DFT results

| Formula | Symmetry | System | Theory | Result |
|---|---|---|---|---|
| (001) TlCu6Pd25S14 surface | Cm | - | DFT (r2SCAN) | non-dissociative H2 adsorption energy with the r2SCAN functional -0.58 eV |
| (001) RbLa4InTe4 surface | P2/m | - | DFT-PBEsol | surface formation energy 0.36 J m-2 |
| CuVS3 | Pnma | - | DFT (r2SCAN) | volume per atom 18.0 Å³/atom |
| Sr11Ta3O18 | P-3 | - | DFT (r2SCAN) | rigidity modulus 50 GPa; Young's modulus of elasticity 129 GPa |
| ScSiTeSe2 | P-1 | - | r2SCAN+rVV10 | volumetric mass density 4.47 g/cm^3; formation energy with respect to competing phases 24 meV atom⁻¹; cohesive energy of the solid 4.46 eV per atom |
| MgZn3Se4 | P-43m | - | DFT (r2SCAN) | volumetric mass density 4.71 g/cm^3; formation energy with respect to competing phases 14 meV atom⁻¹; cohesive energy of the solid 3.02 eV per atom |
| (116) La2AcNi6B6C3 surface | I4/mmm | spin-restricted | DFT (r2SCAN) | work function φ 3.28 eV |
| Mg19Cd5Te23 | Amm2 | neutral missing cadmium atom, Cd-rich | r2SCAN+rVV10 | energy of formation 0.86 eV |
| Sc3Nb2Bi3 | P63/mcm | (11-22) surface | r2SCAN+rVV10 | work function φ 3.70 eV |
| (010) Al4Nb3O14 surface | P-1 | - | the study of adsorption in HSE06 (starting from r2SCAN's structures) | adsorption energy E_ads of H at the HSE06 level -3.30 eV |
| (100) Ta2W2O11 surface | C2/m | - | r2SCAN+rVV10 | surface formation energy 1.02 J m-2 |
| Cu4TiS4 | P-43m | - | r2SCAN+rVV10 | incompressibility 87 GPa |
| LaYI2Cl4 | Amm2 | - | hybrid DFT (HSE06) | total magnetic moment per atom 0.00 Bohr magnetons per atom |
| W3Ni4Pt2 | C2/m | - | DFT (r2SCAN) | total magnetic moment per atom 0.00 Bohr magnetons per atom |
| In2TeSe2 | R3m | - | the study of doping limits (r2SCAN+rVV10, against HSE06's band edges) | upper limit of the Fermi level under n-type doping, measured down from the CBM -0.62 eV |
| Na2PtCuSn2 | P21/c | - | DFT (r2SCAN) | volume per atom 21.3 Å³/atom |